Calculations on the gas-phase IrHF₅···SiH₄ adduct formed prior to ligand exchange to IrH₂F₄ and SiH₃F (spin quartet) with ωB97X-D3(BJ) yield a length of the Ir–F bond that is cleaved in the reaction of 1.84 Å, a Mayer bond order of the reaction's scissile Ir–F bond of 0.93, a length of the Si–H bond that is cleaved in the reaction of 1.49 Å, a Mayer bond order of the reaction's scissile Si–H bond of 0.94, a r(Ir–H) for the bond made in the reaction of 3.65 Å and an Ir–H Mayer BO (bond made in the reaction) of 0.00.